[linear response in PBEsol] HfBeSi (space group P63/mmc): electron-phonon coupling constant λ = 0.11